Calculated properties

ordered Mg0.25Zn0.75SiP2 (P-4) was studied in r2SCAN+rVV10, where its net magnetization equals 0.00 μB per atom. Within DFT-r2SCAN, Ba3C6Ni (P63/m) is found to have a net magnetization of 0.00 μB per atom. As3Cs4GeK (Pnma) was studied in DFT-HSE06, where its net magnetization equals 0.00 μB per atom. La4O27Ti2W7 (P-3) was studied in DFT-r2SCAN, where its net magnetization equals 0.00 μB per atom.